reaction N2H4* → 2 NH2* on Mo(321) precovered with 1.2 PhEt per nm², 1.67 nm² cell, PhEt: ethylbenzene / rev-vdW-DF2 (remark: this method missed its lab check on clean surfaces' barriers; the clean surface's cell may differ in width) / ΔE_TS relative to the clean surface (gas-phase reference for both) 0.16 eV
the reaction Rh(CH2CHCHCH2)(Cp)* → Rh(cyclo[CCHCHCHCH])(CH2CHCHCH2)* + H* on Rh(211) precovered with 11.2 H per nm², 1.78 nm² cell / r2SCAN+rVV10//rev-vdW-DF2 (remark: the same calculation in rev-vdW-DF2 missed its lab check on clean surfaces' barriers; the slab's lower magnetic state isn't used; it binds differently on the clean surface) / ΔE_TS relative to the clean surface (gas-phase reference for both) 0.94 eV
reaction Ru(Me-amd)2(CO)2* → Ru(CH3NC(CH3)NCH2)(Me-amd)(CO)2* + H* on Ru(0001) precovered with 1.3 Me-amd per nm², 1.59 nm² cell, Me-amd: N,N'-dimethylacetamidinate / optB88-vdW//rev-vdW-DF2 (remark: the same calculation in rev-vdW-DF2 missed its lab check on clean surfaces' barriers; the search may have missed a lower arrangement of the layer; the clean surface was searched harder than the layer) / ΔE_TS relative to the clean surface (gas-phase reference for both) 0.24 eV
reaction Ir(EtCp)(chd)* + O* → Ir(EtCp)* + cyclo[CH(O)CHCH2CH2CHCH]* on Ir(111) precovered with 7.4 O per nm², 1.61 nm² cell, chd: 1,3-cyclohexadiene / r2SCAN+rVV10//rev-vdW-DF2 (remark: the same calculation in rev-vdW-DF2 missed its lab check on clean surfaces' barriers; the clean surface's value is doubtful; DFT didn't follow the whole path; it binds differently on the clean surface; the clean surface's cell may differ in width) / ΔE_TS relative to the clean surface (gas-phase reference for both) 0.98 eV
reaction Ni(CH2CHCH2)(Cp)* → Ni(Cp)* + CH2CHCH2* on Al/Ni-terminated NiAl(110) precovered with 12.8 Al per nm², A = 0.94 nm² / optB88-vdW//rev-vdW-DF2 (remark: the same calculation in rev-vdW-DF2 missed its lab check on clean surfaces' barriers; the barrier may be far too high, as the path may not begin at the reactant's lowest pose; the surface itself rearranges; it binds differently on the clean surface; the clean surface's value is doubtful) / ΔE_TS relative to the clean surface (gas-phase reference for both) -1.19 eV
IrF6* → IrF5* + F* elementary reaction on Si-terminated IrSi ((011) facet, axes b < a < c) with an Cl precoverage of 7.6 per nm², A = 1.57 nm² / rev-vdW-DF2 (remark: this method missed its lab check on clean surfaces' barriers; the barrier may be too high, as the path starts above the reactants' lowest state; the layer rearranges into a higher form than its reference, and a lower one may exist; the saddle is mainly another motion than the bond's breaking; the clean surface's value is doubtful) / ΔE_TS relative to the clean surface (gas-phase reference for both) 2.15 eV
the reaction SiH2Cl2* → SiH2Cl* + Cl* on Ni/Si-terminated NiSi(111) precovered with 1.9 (EtCp) per nm², 1.54 nm² cell / optB88-vdW//rev-vdW-DF2 (remark: the same calculation in rev-vdW-DF2 missed its lab check on clean surfaces' barriers; only an estimate, as no saddle converged; the clean surface's cell may differ in width; the clean surface's value is doubtful; it binds differently on the clean surface) / ΔE_TS relative to the clean surface (gas-phase reference for both) -0.30 eV
fragmentation of adsorbed SiH3N(CH3)2 into adsorbed SiH2N(CH3)2 and one hydrogen adatom on the Si-terminated (111) face of C54 TiSi2 precovered with bromine at an areal density of 8.8 atoms/nm², A = 1.36 nm² / optB88-vdW//rev-vdW-DF2 (remark: the same calculation in rev-vdW-DF2 missed its lab check on clean surfaces' barriers; the layer has a lower arrangement that the search missed; the surface itself rearranges; the search may have missed a lower arrangement of the layer; may include a further rebuilding of the surface; the layer is metastable; it binds differently on the clean surface) / ΔE_TS relative to the clean surface (gas-phase reference for both) 1.79 eV